Simulation summary

B2AlN3 (#119); PBE; volume 7 Å³ per atom
TaPb2ScO6 (#25); LAK; calculated smallest direct gap 3.398 eV
Ni5Pt4Fe3 (#47), ε_[001] = -1.2%, uniaxial; MACE-MPA-0 (machine-learned potential); energy relative to the unstrained cell 1.072 meV/atom; uniaxial stress, positive in tension -2.197 GPa
Se (Pmma), +2.4% biaxial strain in the (100) plane; LDA; density of states within about 0.2 eV of the Fermi level 0.488 states/eV per atom; energy relative to the unstrained cell 8.027 meV/atom; mean in-plane stress, positive in tension 2.385 GPa
ZrWS4 (P-6m2); LDA; volume 19 Å³ per atom
CoPt3Ni2 (P2/m); PBEsol; volume 13 Å³ per atom
GdRh3Si7 (R-3c); PBE+U; lattice constant a 7.645 Å; lattice constant c 20.04 Å
CdCs2Te2O6 (#166); PBEsol (remark: doubtful); hole mass (harmonic mean over directions) 1.905 m_e